one-shot HSE06 on r²SCAN+rVV10 orbitals and geometries run on a free-standing (100) film of 5 cation layers cut from cubic (Fm-3m) HfO2, bare, held to its symmetry (remark: this method missed its lab check; keeps its phase only while its symmetry is held; the k-mesh can miss a band edge) finished: depth of the bulk valence band maximum below the average of the two surface vacuum levels = 8.76 eV
one-shot HSE06 on r²SCAN+rVV10 orbitals and geometries run on vacuum-separated Hf0.5Zr0.5O2 (001) slab containing 4 cation planes and constructed from the tetragonal structure (space group P42/nmc), indexed on a 3.6 × 3.6 × 5.2 Å cell, Hf and Zr in alternate planes, bare (remark: this method missed its lab check; it may have no barrier to the lower form; only metastable; the k-mesh can miss a band edge) finished: depth of the bulk valence band maximum below the average of the two surface vacuum levels = 8.80 eV
r²SCAN+rVV10 run on vacuum-separated ZrO2 (100) slab containing 8 cation planes and constructed from the tetragonal structure (space group P42/nmc), indexed on a 3.6 × 3.6 × 5.2 Å cell, with 1 NH3 taken up on each face per 37 Å² cell (remark: not checked against measurements; it may have no barrier to the lower form; sensitive to the arrangement of H; only metastable; the k-mesh can miss a band edge) finished: ionization potential (IP) at the face with the higher vacuum level = 6.13 eV, ionization potential (IP) at the face with the lower vacuum level = 5.18 eV, electron affinity χ on the side with the higher vacuum level = 2.68 eV, depth of the conduction band minimum below the lower of the two surface vacuum levels = 1.74 eV, computed VBM–CBM gap (counting any surface states) = 3.4 eV